First-principles data

1. Cl-covered Si(110), neutral Ga atom on Si's site, 1.25 nm² surface cell: HSE06-D3(BJ)//r2SCAN+rVV10 (remark: r2SCAN+rVV10 missed its lab check; includes the strain of a crowded layer; its electronic state is in doubt) E_seg(6→2), negative = favourable 0.10 eV, 6th-to-3rd-layer segregation energy, negative when segregation is favoured 0.02 eV
2. clean GaAs(111)B(2×2) slab, neutral Al atom on Ga's site, 1.66 nm² surface cell: RPBE//r2SCAN+rVV10 (remark: r2SCAN+rVV10 missed its lab check) E_seg(6→2), negative = favourable 0.02 eV, E_seg, 6th → 4th layer (negative if favorable) 0.00 eV
3. (0001) face of 4H-SiC terminated by hydrogen, neutral O atom on C's site, 0.98 nm² supercell: RPBE//r2SCAN+rVV10 (remark: r2SCAN+rVV10 missed its lab check; includes a rearrangement of the surface) segregation energy from the sixth atomic layer to the second atomic layer (negative if favourable) -0.70 eV, segregation energy from the sixth atomic layer to the fourth atomic layer (negative if favourable) -0.12 eV
4. H-covered GaN(0001̄) surface, neutral In atom on Ga's site, three-quarters of the surface atoms H-terminated, A = 1.05 nm² per cell: RPBE//r2SCAN+rVV10 (remark: r2SCAN+rVV10 missed its lab check) E_seg(6→2), negative = favourable -0.06 eV, E_seg, 6th → 4th layer (negative if favorable) -0.05 eV